Formula  System  Theory  Remark  Result
a-SiO2 slab with 4.1 surface OH per nm²  reaction Mo(CO)6 → Mo(CO)5* + CO at a full inhibitor layer of 2,2,6,6-tetramethyl-3,5-heptanedione (enol) (bound by Hthd + OH* → C11H19O2* + H2O; 1.4 per nm²), slab cell with a surface area of 1.45 nm²  HSE06-D3(BJ)//r²SCAN+rVV10  not checked against measurements; one patch of a glass that a learned potential made; the reference layer relaxed to a lower form; the slab has a lower form  reaction energy (from the separated reactants to the adsorbed products) 0.77 eV
reaction Mo(N(CH3)2)3* → Mo(N(CH3)2)2* + N(CH3)2* on Mo(110)  -  RPBE//rev-vdW-DF2  this method puts whole depositions too far uphill  reaction energy (each species adsorbed separately) -0.64 eV
step in which adsorbed Ru(C2H5) and adsorbed O react to give adsorbed Ru(CH3CH) and adsorbed OH on Ru(10-11)  -  r²SCAN+rVV10//rev-vdW-DF2  this method puts whole depositions too far uphill  reaction energy (each species adsorbed separately) 0.33 eV
decomposition of adsorbed CH3O to adsorbed CH3 and adsorbed O on the nitrogen-terminated (10-11) face of ε-TaN  -  r²SCAN+rVV10//rev-vdW-DF2  not checked against measurements  reaction energy (each species adsorbed separately) -1.59 eV
otherwise adsorbate-free GaN(10-10) surface  reaction NH2* → NH* + H* (decomposition of an adsorbed fragment; the group's H moves to a surface N atom that is three or more bonds from its site, and its N atom bonds to a surface Ga atom that is two bonds from its site) at two bonded surface atoms (Ga-NH2 and N-H), lateral cell area of 1.32 nm²  RPBE//r²SCAN+rVV10  not checked against measurements  reaction energy 0.30 eV
elementary step SiH3Cl* + * → SiH3* + Cl* on Cu(111)  -  r²SCAN+rVV10//rev-vdW-DF2  not checked against measurements  reaction energy (each species adsorbed separately) -0.61 eV
B- and P-doped silica glass with B:P:Si = 3:2:14 (simulated as Si28B6P4O75)  reaction B-O + HCl → B-Cl + H-O of one molecule with one B-O bond, mean from a sample of 3 typical bonds  r²SCAN+rVV10  this method missed its lab check on reaction energies; the glass is a bond-switching model; at some sites the attacked bond doesn't fully break  reaction energy (from the free gas and the empty glass, negative if favourable) 0.44 eV
HfO2 (amorphous, 6.7 surface F per nm²)  reaction aniline → NHPh* + H* (by N-H scission), slab cell with a surface area of 1.19 nm²  rev-vdW-DF2//r²SCAN+rVV10  not checked against measurements; one patch of a glass that a learned potential made; the slab has a lower form  reaction energy (from the separated reactants to the adsorbed products) -0.18 eV
reaction Ti(CH3NCH2)(N(CH3)2)* → Ti(N(CH3)2)* + CH3NCH2* on Si-terminated C49-TiSi2(021) (axes a < c < b)  -  optB88-vdW//rev-vdW-DF2  this method puts whole depositions too far uphill  reaction energy (each species adsorbed separately) 0.09 eV
the reaction Ru(C6H6)(chd)* → Ru(C6H6)* + chd* on Ru/Si-terminated CsCl-type RuSi(110)  chd: 1,3-cyclohexadiene  rev-vdW-DF2  this method puts whole depositions too far uphill  reaction energy (each species adsorbed separately) -2.08 eV
dimer-reconstructed Si(100)-(2×1) surface with each dimer atom capped by one F  etch step F(g) → F (on its neighbour Si), with the surface's Si-Si parted (the first reaction of F• near the Si-Si back bond of (*Si)2(*SiF)SiF), A = 1.18 nm² per surface cell  rev-vdW-DF2//r²SCAN+rVV10  not checked against measurements; its electronic state is in doubt  reaction energy (from the separated reactants to the product) -3.55 eV
elementary step CCHCHCCCHO* + * → CCHCHCCCO* + H* on Rh(211)  -  r²SCAN+rVV10//rev-vdW-DF2  not checked against measurements; the slab's lower magnetic state isn't used  reaction energy (each species adsorbed separately) -0.07 eV
loss of one H atom from surface-bound Ta(CH3CH(CH2)CH3)(CH3)3Cl yielding Ta(CH3C(CH2)CH3)(CH3)3Cl and H adsorbates on aluminum-terminated Al3Ta(110)  -  r²SCAN+rVV10//rev-vdW-DF2  this method puts whole depositions too far uphill  reaction energy (each species adsorbed separately) 0.83 eV
reaction Ti(CH3)CpCl2* + H* → TiCpCl2* + CH4* on Al-terminated Al3Ti(110)  -  optB88-vdW//rev-vdW-DF2  this method puts whole depositions too far uphill  reaction energy (each species adsorbed separately) -1.15 eV
pristine TiN(100)  reaction WCl5 → WCl4* + Cl*, slab cell with a surface area of 1.16 nm²  r²SCAN+rVV10  not checked against measurements  reaction energy (from the separated reactants to the adsorbed products) -5.90 eV
SiOₓ glass (x = 1.5, simulated as Si44O66)  reaction Si-Si + H2O → Si-OH + H-Si of one molecule with one Si-Si bond, at one 2.42 Å bond picked for a low transition state and for a low product, with the attacked Si bonded to 2 O and 2 Si, and the leaving Si to 2 O and 2 Si at angles of 102°, 111° and 117° to the bond  r²SCAN+rVV10  this method missed its lab check on reaction energies; the glass is a bond-switching model  reaction energy (from the free gas and the empty glass, negative if favourable) -1.50 eV
reaction CoCp(CO)2* → Co(cyclo[CCHCHCHCH])(CO)2* + H* on Si-terminated CoSi2(111)  -  rev-vdW-DF2  this method puts whole depositions too far uphill  reaction energy (each species adsorbed separately) -0.03 eV
elementary step IrH(CO)3* + * → Ir(CO)3* + H* on Ir(111)  -  RPBE//rev-vdW-DF2  this method puts whole depositions too far uphill  reaction energy (each species adsorbed separately) -0.15 eV
a-SiCN:H with 21 at.% H (modeled as Si46N32C26H28)  reaction Si-N + NH3 → Si-NH2 + H-N of one molecule with one Si-N bond, for one typical Si–N bond of length 1.86 Å, Si bound to 2 N and 2 C, departing N bound to 3 Si, Si–N–Si angles of 117° and 128° to this bond  r²SCAN on r²SCAN+rVV10 geometries  the same calculation in r2SCAN+rVV10 missed its lab check on reaction energies; the glass is a bond-switching model; other bonds change too; this glass's gap and easiest reactions may be those of defects; counted from a lower form of the glass  reaction energy (from the free gas and the empty glass, negative if favourable) 1.37 eV
a-Al2O3 slab with 7.2 surface OH per nm²  reaction [C4H9O3P]H* + MoO2Cl2 → [C4H9O3P]MoOCl2(OH)* at a full inhibitor layer of butylphosphonic acid (bound by BuPO3H2 + OH* → PC4H10O3* + H2O; 5.4 per nm²), slab cell with a surface area of 1.11 nm²  rev-vdW-DF2//r²SCAN+rVV10  not checked against measurements; one patch of a glass that a learned potential made; the reference layer relaxed to a lower form; the slab has a lower form  reaction energy (from the separated reactants to the adsorbed products) 0.13 eV
C–B bond scission in BC* to give C* and B* on Si-terminated TaSi2(10-12)  -  RPBE//rev-vdW-DF2  not checked against measurements; the surface itself rearranges  reaction energy (each species adsorbed separately) 0.58 eV
reaction CH2NH2* → CHNH2* + H* on Si-terminated ZrSi2(021) (axes c < a < b)  -  rev-vdW-DF2  not checked against measurements  reaction energy (each species adsorbed separately) 0.25 eV
Rh(C2H5)F2* → Rh(C2H5)F* + F* on Al/Rh-terminated RhAl(110)  -  RPBE//rev-vdW-DF2  this method puts whole depositions too far uphill  reaction energy (each species adsorbed separately) -0.04 eV
*CH3C(CH2)NCCH2 → *CH3C(CH2)N + *CH2C on the Si-terminated (111) facet of NiSi2  -  optB88-vdW//rev-vdW-DF2  not checked against measurements  reaction energy (each species adsorbed separately) 0.19 eV